DFT results

Within PBEsol, rhombohedral Ag1 Al3 Zr2 [R-3m, #166] is found to have a DOS near EF (about ±0.2 eV) of 0.851 states/eV per atom, a GH of 81.36 GPa, a Young's modulus (Voigt–Reuss–Hill average) of 200.2 GPa, an elastic stiffness constant C11 of 234.6 GPa, an elastic stiffness constant C12 of 60.37 GPa and an elastic stiffness constant C13 of 71.34 GPa.

orthorhombic Hf1 Ta1 Zn1 [Ima2, #46] was studied in LDA, where its DOS near EF (about ±0.2 eV) equals 0.665 states/eV per atom.

Within HSE06, cubic Ir1 Pt1 Sc1 Zn1 [F-43m, #216] is found to have a DOS near EF (about ±0.2 eV) of 0.211 states/eV per atom and a ⟨vF⟩ of 5.219 10⁵ m/s.

Within optB88-vdW, tetragonal Hf1 Ni1 Pt2 [P4/mmm, #123] is found to have a DOS near EF (about ±0.2 eV) of 0.253 states/eV per atom and a ⟨vF⟩ of 2.828 10⁵ m/s.

rhombohedral Co3 Ni2 [R-3m, #166] was studied in rev-vdW-DF2, where its DOS near EF (about ±0.2 eV) equals 1.049 states/eV per atom, its electron spin polarization in an energy window around EF equals -70.35 % and its maximum local spin moment equals 1.633 Bohr magnetons.

Within r²SCAN+D3(BJ)-ATM+SOC, tetragonal Ag2 Y1 Zn2 [I4/mmm, #139] ((110) biaxial strain, ε = -1.2%) is found to have a DOS near EF (about ±0.2 eV) of 0.495 states/eV per atom.

tetragonal Al2 Rh1 Sr1 Zn1 [I4mm, #107] was studied in r²SCAN, where its DOS near EF (about ±0.2 eV) equals 0.509 states/eV per atom.

Within r²SCAN, cubic Co3 Ni1 [Pm-3m, #221] is found to have a DOS near EF (about ±0.2 eV) of 0.747 states/eV per atom, a ⟨vF⟩ of 3.902 10⁵ m/s, an electron spin polarization in an energy window around EF of -67.98 % and a maximum local spin moment of 1.958 Bohr magnetons.